Calculated properties

[DFT-PBEsol] WMoP2O8F2 (space group P-1) (remark: doubtful: differences from other cells or methods may come from unequal k-meshes, smearings or other settings): max. atomic spin moment m_s = 1.281 Bohr magnetons
[DFT (r2SCAN)] Ti2V2CrC5 (space group R3m), neutral C vacancy (next to 3 Cr and 3 V), 40-atom cell: max. atomic spin moment m_s = 2.161 Bohr magnetons
[DFT (r2SCAN)] CoCaF4 (space group I4_1/a), (101)-oriented surface, 9.4 Å thick: max. atomic spin moment m_s = 2.669 Bohr magnetons
[r²SCAN+rVV10] Al2CaO4 (space group P2_1/m), rhenium substitutional on aluminum (site 1 of 2), 1 of 8 replaced (remark: doubtful: the result may have an error that comes from the set-up or the analysis): max. atomic spin moment m_s = 1.130 Bohr magnetons
[hybrid DFT (HSE06)] PrBa2SbO6 (space group R-3): max. atomic spin moment m_s = 1.893 Bohr magnetons
[DFT (r2SCAN)] GaCoCr4S8 (space group F-43m): max. atomic spin moment m_s = 2.830 Bohr magnetons
[r²SCAN+D3(BJ)-ATM] Cu2Ge3O8 (space group C2/m) (remark: not the ground state): max. atomic spin moment m_s = 0.707 Bohr magnetons
[AK13] MnBaO3 (space group R3m): max. atomic spin moment m_s = 2.866 Bohr magnetons; vs experiment: MnBaO3 (hexagonal, P63/mmc): ordered moment = 3 μB (for Mn, 1.8 K)
[HSE12s] PdMnTe4, (010)-oriented slab, t_film ≈ 8 Å, surface ∥ parent {11-20}_hex, Ni replacing the outermost Mn: max. atomic spin moment m_s = 4.069 Bohr magnetons
[optB86b-vdW] FeZn14S6Se9 (space group P1): max. atomic spin moment m_s = 3.265 Bohr magnetons
[DFT (r2SCAN)] NiWO4 (space group P2/c), (010) surface, 11.2 Å film (remark: not the ground state): max. atomic spin moment m_s = 1.675 Bohr magnetons
[DFT (r2SCAN)] Ge3N4 (space group I41/amd), Mo substituting for Ge (6-fold site), 1 in 12 (remark: doubtful): max. atomic spin moment m_s = 1.237 Bohr magnetons
[DFT (LDA)] FeTl2LiF6 (space group Fm-3m), neutral thallium monovacancy, 40 atoms/cell: max. atomic spin moment m_s = 3.883 Bohr magnetons
[hybrid DFT (HSE06)] MnCaCsCl6 (space group C2), (100)-oriented surface, 13.8 Å thick: max. atomic spin moment m_s = 3.850 Bohr magnetons
[DFT (r2SCAN)] BiIrSc2O8 (space group Cmmm) (remark: not the ground state): max. atomic spin moment m_s = 0.944 Bohr magnetons
[TASK] LiLa2FeO6 (space group R-3) (remark: not the ground state): max. atomic spin moment m_s = 2.794 Bohr magnetons